| formula | space group | theory | result |
|---|---|---|---|
| Hf₂ZrSn | Cmcm | r2SCAN meta-GGA | nearest-neighbour Zr–Sn distance 2.94 Å; dNN(Hf–Hf) 2.97 Å |
| Ni₃VTe₂Se₂ | Cmm2 | r2SCAN meta-GGA | EFG Vzz (V) 0.46 ×10²¹ V/m²; EFG asymmetry parameter η at the V site 0.45; V quadrupolar coupling constant CQ (absolute value) 0.583 MHz; highest pure quadrupole resonance frequency of vanadium 0.122 MHz; EFG Vzz (Te) -15.2 ×10²¹ V/m²; EFG asymmetry parameter η at the Te site 0.18 |
| Ca3Be2(HPO4)2(PO4)2·4H2O | P-1 | r2SCAN with spin–orbit coupling | r2SCAN+SOC band gap 6.14 eV |
| Mg2OsH6 | Fm-3m | r2SCAN meta-GGA | hydrostatic pressure coefficient of the energy gap 16.7 meV/GPa; computed slope of Eg versus the natural logarithm of volume -1.40 eV; computed derivative of the smallest direct gap with respect to ln V -1.46 eV; bulk modulus of elasticity 83.8 GPa |